At the DFT (r2SCAN) level, Ti4N3 (space group R-3m) shows a density of states within about 0.2 eV of the Fermi level of 0.506 states/eV per atom.
At the DFT (r2SCAN) level, In2SbTe (space group P4/mmm) shows a density of states within about 0.2 eV of the Fermi level of 0.304 states/eV per atom and a mean Fermi velocity of 10.62 10⁵ m/s.
At the OFR2 level, AgBi4Ni (space group P4/mmm) shows a density of states within about 0.2 eV of the Fermi level of 0.387 states/eV per atom.
According to SCAN, HfMg2N4Ta (space group P2/m) has a density of states within about 0.2 eV of the Fermi level of 0.192 states/eV per atom.
At the DFT (LDA) level, kotulskite (PdTe) (space group P63/mmc) (-1.5% uniaxial strain along [0001]) shows a density of states within about 0.2 eV of the Fermi level of 0.522 states/eV per atom and a mean Fermi velocity of 5.783 10⁵ m/s.
According to sX-LDA, BaAuZnIn (space group R3m) has a density of states within about 0.2 eV of the Fermi level of 0.718 states/eV per atom and a mean Fermi velocity of 4.331 10⁵ m/s.
According to DFT-PBEsol, CSi2Sn5 (space group P3m1) (P = 8 GPa) has a density of states within about 0.2 eV of the Fermi level of 0.291 states/eV per atom.
According to DFT-PBEsol, Cu6IrPt (space group P4/mmm) has a density of states within about 0.2 eV of the Fermi level of 0.667 states/eV per atom, a shear modulus (Hill average) of 62.92 GPa, a Young's modulus (Hill average) of 171.5 GPa, an elastic constant C11 of 246.3 GPa, an elastic constant C12 of 190.9 GPa and an elastic constant C13 of 187.8 GPa.
According to DFT (r2SCAN), ordered Mg0.4Cd0.6Te (space group R-3m) has a density of states within about 0.2 eV of the Fermi level of 0.259 states/eV per atom.
According to DFT-PBEsol, LuP2Ru2 (space group I4/mmm) has a density of states within about 0.2 eV of the Fermi level of 0.367 states/eV per atom, a shear modulus (Hill average) of 107.1 GPa, a Young's modulus (Hill average) of 271.6 GPa, an elastic constant C11 of 347.4 GPa, an elastic constant C12 of 137.1 GPa and an elastic constant C13 of 115.2 GPa.
According to revTPSS, 2H-niobium(IV) sulfide ([11-20] axis strained uniaxially by +1%) has a density of states within about 0.2 eV of the Fermi level of 0.909 states/eV per atom.
According to TASK, HgP2 (space group P63/mmc) (P = 4 GPa) has a density of states within about 0.2 eV of the Fermi level of 0.053 states/eV per atom.
At the DFT-PBEsol level, Ge2LaPdSi (space group I4mm) (biaxial ε∥ = +2%, (100) plane) shows a density of states within about 0.2 eV of the Fermi level of 0.258 states/eV per atom and a mean in-plane stress, positive in tension of 2.639 GPa.
At the DFT (r2SCAN) level, NbMo5 (space group Cmmm) shows a density of states within about 0.2 eV of the Fermi level of 0.494 states/eV per atom, a Drude plasma energy (mean over directions) of 7.496 eV and a resistivity times mean free path, ρλ (mean over directions) of 7.696 10⁻¹⁶ Ω m².
At the HISS level, Se6Si2Ti (space group P-31m) shows a density of states within about 0.2 eV of the Fermi level of 0.077 states/eV per atom, a shear modulus (Hill average) of 54.52 GPa, a Young's modulus (Hill average) of 137.7 GPa, an elastic constant C11 of 175.6 GPa, an elastic constant C12 of 68.91 GPa and an elastic constant C13 of 61.11 GPa.
According to hybrid DFT (HSE06), cubic niobium(IV) carbide ([111] axis strained uniaxially by +0.75%) has a density of states within about 0.2 eV of the Fermi level of 0.286 states/eV per atom, a mean Fermi velocity of 10.31 10⁵ m/s, an energy relative to the unstrained cell of 1.052 meV/atom and a uniaxial stress, positive in tension of 3.909 GPa.